DFT results

1. SnO2 (P42/mnm) with Hf on 4.17% of the Sn sites (1.1×10²¹ cm⁻³), periodic array of neutral dopants, at the undoped r2SCAN lattice, no spin-orbit coupling: r2SCAN (remark: not checked against measurements) M_rms·V_cell for dopant scattering of electrons (q = 0.65 Å⁻¹, states 1.50 eV from Ec) 61 eV Å³
2. InGaZnO4 (R3m) with Hf on 6.25% of the Ga sites (7.7×10²⁰ cm⁻³), crystal with Ga and Zn in separate layers, periodic array of neutral dopants, at the undoped r2SCAN lattice, no spin-orbit coupling: TASK on r2SCAN geometries (remark: not checked against measurements) M_rms·V_cell for dopant scattering of electrons (q = 0.60 Å⁻¹, states 1.09 eV from Ec) 34 eV Å³
3. tetragonal SnO2 (P42/mnm) doped with 8.6×10²⁰ cm⁻³ Hf (3.12% of the Sn sites), neutral dopants on a regular lattice, r2SCAN cell of the dopant-free crystal, SOC off: TASK on r2SCAN geometries (remark: not checked against measurements) M_rms·V_cell for dopant scattering of electrons (q = 0.66 Å⁻¹, states 1.28 eV from Ec) 69 eV Å³
4. ZnO (P63mc) with Hf on 2.78% of the Zn sites (1.2×10²¹ cm⁻³), periodic array of neutral dopants, at the undoped r2SCAN lattice, no spin-orbit coupling: r2SCAN (remark: not checked against measurements) M_rms·V_cell for dopant scattering of electrons (q = 0.60 Å⁻¹, states 1.05 eV from Ec) 20 eV Å³